| compound | space group | system | theory | remark | result |
|---|---|---|---|---|---|
| Co7Fe2Sc3 | #166 | - | DFT (PBEsol) | - | electronic density of states near the Fermi level (within about 0.4 eV) 1.191 states/eV per atom; electron spin polarization in an energy window around EF -37.24 %; highest spin moment of any atom 2.282 Bohr magnetons |
| β-CNb2 | #162 | B substitutional on C (B_C) (site 1 of 2), doped with 16.7% boron | HISS | - | electronic density of states near the Fermi level (within about 0.4 eV) 0.354 states/eV per atom |
| CGaV2 MAX phase | - | Ir substitutional on Ga (Ir_Ga), 1 out of 8 | hybrid DFT (HSE06) | - | electronic density of states near the Fermi level (within about 0.4 eV) 0.373 states/eV per atom |
| C2MoTaV | #160 | neutral Mo vacancy defect (Va_Mo), supercell of 35 atoms | DFT (r2SCAN) | - | electronic density of states near the Fermi level (within about 0.4 eV) 0.506 states/eV per atom |
| Pd2PtZr | #123 | Ti substitutional on Zr (Ti_Zr), 1 out of 8 | DFT (PBEsol) | doubtful: the average over energy may be far from the value at the Fermi level itself, and can even change the other way | electronic density of states near the Fermi level (within about 0.4 eV) 0.476 states/eV per atom |
| C4Si2Ta3Ti3 | #164 | neutral Ti-on-Ta antisite defect (Ti_Ta) (3-fold site), supercell of 48 atoms | hybrid DFT (HSE06) | - | electronic density of states near the Fermi level (within about 0.4 eV) 0.266 states/eV per atom |
| Sc8P2TeSeS4 | C2/m | - | SOGGA | - | electronic density of states near the Fermi level (within about 0.4 eV) 0.470 states/eV per atom |
| Ag5O6Pb2 | #162 | - | DFT (r2SCAN) | - | electronic density of states near the Fermi level (within about 0.4 eV) 0.102 states/eV per atom |
| Ag7Ba3In2 | #166 | - | DFT-LDA | - | electronic density of states near the Fermi level (within about 0.4 eV) 0.503 states/eV per atom |
| Hf4VC5 | R-3m | neutral V-on-Hf antisite (site 2 of 2), 30-atom cell | r2SCAN+SOC | - | electronic density of states near the Fermi level (within about 0.4 eV) 0.271 states/eV per atom |
| Na2NiH4 | I4/mmm | Zn substituting for Ni, 1 in 9 | rMS-RPBEl | - | electronic density of states near the Fermi level (within about 0.4 eV) 0.146 states/eV per atom |
| Mg3Rh4Ti | #123 | Cu substitutional on Rh (Cu_Rh), 1 out of 16 | hybrid DFT (HSE06) | - | electronic density of states near the Fermi level (within about 0.4 eV) 0.259 states/eV per atom |